According to HSE, Nb4CuIn [I422] has a near-Fermi-level density of states (DOS, window half-width ≈ 0.4 eV) of 0.673 states/eV per atom.
According to SCAN, Na2LiTaSSe3 [Cm] (remark: doubtful: it includes the strain energy of another functional's geometry) has an excess enthalpy over a mechanical mixture of R3m Li₃TaSSe₃ and R3m Na₃TaSSe₃ of -3.018 meV/atom.
At the GGA-PBEsol level, AlZnBSe₄ [I-4, tetragonal] (in the unit cell of ZnAlBS₄) (remark: without LO-TO splitting) shows a highest-frequency Γ mode without LO–TO splitting of 646 cm⁻¹.
According to MACE-MPA-0 (machine-learned potential), BaLiIn3 [I-4m2] (on the lattice of BaZnIn3) (remark: without LO-TO splitting) has a highest-frequency Γ mode without LO–TO splitting of 233 cm⁻¹.
At the GGA-PBEsol level, MgK₂H₃F [Immm, orthorhombic] ((001) biaxial strain, ε = +2%) shows a low-frequency dielectric constant of 8.
According to optB88-vdW, LiK₂Sb [R3m, rhombohedral] has a CBM effective mass of 0.15 m0.
At the HSE06+D3(BJ) level, Sr₄Te₂BrCl₃ [Cm, monoclinic] (remark: doubtful) shows a hole effective mass m_h* harmonically averaged over directions of 0.752 m0.
According to r2SCANh, AlB4N3P2 [R3m] has a calculated min. direct gap of 2.135 eV.